{"compound": "tetragonal (P42/nmc) ZrO2 with In on 6.25% of the cation sites and compensating vacancies on 1.56% of the O sites", "system": "clamped to the polar phase's (111) plane at 0% biaxial strain, in its own lowest orientation, one quasi-random Zr30In2O63 cell", "method": "r2SCAN", "remark": "the same calculation in r2SCAN+rVV10 missed its lab check", "energy relative to the polar orthorhombic Pca2_1 film [meV per formula unit]": 18.5}
{"compound": "formation of Ga(C2H4)(C2H5)2 and NH3 from Ga(C2H5)3 and NH2 via gas-phase abstraction", "method": "r2SCAN-D4//ωB97X-D3(BJ)", "remark": "the same calculation in ωB97M-V missed its lab check on activation energies; the saddle lies below the separated products", "activation enthalpy ΔH‡ at 298 K for the doublet pathway from isolated reactants [kJ mol⁻¹]": -80.0}
{"compound": "w-aluminum nitride", "system": "Zn_Al-Ge_Al pair, lowest formation energy configuration for each q", "method": "HSE06", "remark": "not checked against measurements", "relaxation volume in charge state 0 [Å3]": 4.3, "slope of the defect formation energy versus biaxial strain in the (001) plane (tensile positive) for charge state 0 [meV/%]": -66, "minimum ∂E_form/∂ε over orientations, uniaxial tension along [100] with lateral relaxation, charge state 0 [meV/%]": -27, "rate of change of the formation energy with uniaxial-stress tensile strain along [100], q = 0, highest value over orientations [meV/%]": -21}
{"compound": "Al(CH3)2 on the Al/Ir-terminated IrAl(110) surface at an initial Ir adatom coverage of 15.6 nm⁻²", "system": "1.02 nm² of surface per periodic cell", "method": "RPBE//rev-vdW-DF2", "remark": "the same calculation in rev-vdW-DF2 missed its lab check on clean surfaces; an adsorbed state may be short-lived", "formation energy E_f with respect to solid aluminum and gaseous CH4 and H2 [eV]": -0.14, "ΔE_ads relative to the clean surface (positive = weaker adsorption) [eV]": -0.39}
{"compound": "elementary step (CH3)2NNH2* → CH3N(CH2)NH2* + H* on the Ru(0001) surface precovered by 1.9 chd nm⁻²", "system": "1.59 nm² cell, chd: 1,3-cyclohexadiene", "method": "RPBE//rev-vdW-DF2", "remark": "the clean surface's cell may differ in width", "change in transition-state energy from the clean surface, with both energies relative to the gas [eV]": 0.72}
{"compound": "theta-alumina", "system": "Ga_Al-F_O pair, charge 0, spin 1/2, on the Al site with 4 O at a mean 1.77 Å and the O site with 3 Al at a mean 1.83 Å, about Cs symmetry, nucleus: O with 3 Al at 1.77 to 1.88 Å, 3.46 Å from the atom with the most spin, mean of 2 alike", "method": "PBEsol on HSE06 geometries", "remark": "this charge is never the stable one", "isotropic hyperfine parameter a for ¹⁷O [MHz]": -13.4, "electron–nuclear dipolar coupling constant T for ¹⁷O (A∥ = A_iso + 2T) [MHz]": -0.80, "¹⁷O C_Q [MHz]": 3.12, "net spin within the atom's Voronoi cell [electrons]": 0.009}
{"compound": "wurtzite GaN", "space_group": "P63mc", "system": "Be on Ga's site next to interstitial F, charge -1, spin 1/2, about Cs symmetry, nucleus: Ga with 4 N at 1.92 to 1.96 Å, 1.92 Å from the atom with the most spin, mean of 2 alike", "method": "DD-PBE0 on HSE06 geometries", "remark": "the isotropic part lacks core polarization", "⁶⁹Ga isotropic hyperfine coupling [MHz]": -46.4, "anisotropic part (A∥ − a_iso)/2 of the ⁶⁹Ga hyperfine interaction [MHz]": 0.97}
{"compound": "the reaction HCOOH* → COOH* + H* on Ir(111) precovered with 2.9 CH2CHCH2 per nm²", "system": "1.03 nm² cell", "method": "r2SCAN+rVV10//rev-vdW-DF2", "remark": "the same calculation in rev-vdW-DF2 missed its lab check on clean surfaces' barriers", "E_a from the adsorbed reactant [eV]": 0.70, "E_a of the reverse step, with the products adsorbed apart as the reference [eV]": 1.72, "change in transition-state energy from the clean surface, with both energies relative to the gas [eV]": 0.15}
{"compound": "Br segregant at the coincidence interface between Cu(111) and β-Si3N4(0001)", "system": "1 solute per 0.50 nm², 9:1 surface unit cell match, twist angle 0°, Si3N4 strain -0.3% and -0.3%", "method": "r2SCAN", "remark": "this method missed its lab check; an idealized interface, with no sites tried inside the Si3N4; may not be fully relaxed; the conductor would break within itself first; the fracture surfaces are metastable; includes a transfer of charge that parted faces wouldn't have", "Rice-Wang strengthening energy per solute atom (positive = strengthening, negative = embrittling), solute remaining on the Si3N4 surface [eV]": -2.04, "change in interfacial work of separation ΔW_sep per area, solute on the Si3N4 side after fracture [J/m2]": -0.66}
{"compound": "rutile tin dioxide", "system": "Nb_Sn-Al_Sn pair, charge +1, spin 1/2, about Cs symmetry, nucleus: Nb with 6 O at 1.89 to 2.08 Å, part of the defect, 4.69 Å from the atom with the most spin", "method": "PBEsol on HSE06 geometries", "net spin within the atom's Voronoi cell [electrons]": -0.002}
{"compound": "hydroxylated (0001) slab of hexagonal La2O3 bearing 10.0 OH per square nanometer of surface", "system": "reaction O-Ta(NMe2)4* + H2O → O-Ta(NMe2)3(OH)* + HNMe2 (co-reactant's ligand exchange; following O-H* + Ta(NMe2)5 → O-Ta(NMe2)4* + HNMe2; the grafted Ta is bonded to one O of the surface), cell cross-section 1.20 nm² parallel to the surface", "method": "transition-state theory on rev-vdW-DF2//r2SCAN+rVV10", "remark": "r2SCAN+rVV10 missed its lab check on barriers; a higher saddle may lie on the way; the barrier may be largely the molecule's release from another site", "log10 k (s⁻¹) for barrier crossing from the adsorbed state, 300 °C": 5.8, "log10 k (s⁻¹) for barrier crossing from the adsorbed state, 400 °C": 6.9}
{"compound": "amorphous In-Ga oxide (In:Ga = 1:5)", "system": "Ga atom (bonded to 5 O at 1.88 to 2.04 Å), defect-free, quenched sample 3", "method": "LAK on r2SCAN geometries", "remark": "such values missed their lab check; a learned potential made the glass", "⁷¹Ga quadrupolar coupling constant C_Q [MHz]": 16.5}